Simulation summary

When monoclinic Ir-In compound Ir2In5 (space group C2/c) is calculated with DFT-PBEsol, the mean density of states in a window of roughly ±0.4 eV centred on EF is 0.304 states/eV per atom, the GH is 30.21 GPa, the VRH Young's modulus is 82.83 GPa, the VRH Poisson's ratio is 0.371, the longitudinal acoustic velocity (polycrystalline average) is 3.620 km/s and the polycrystalline transverse sound velocity is 1.640 km/s.
When RbYIn2Cl6 (space group R3) is calculated with DD-r2SCANH, the theoretical band-gap energy is 5.84 eV.
We ran TM on tetragonal CSe2 (space group P42/mnm) (remark: doubtful) and found that its direction-averaged hole mass mh (harmonic mean) is 1.804 m0.
When trigonal barium magnesium copper phosphide BaMgCu2P2 (space group P-3m1) is calculated with DFT-r2SCAN, the mean density of states in a window of roughly ±0.2 eV centred on EF is 0.076 states/eV per atom.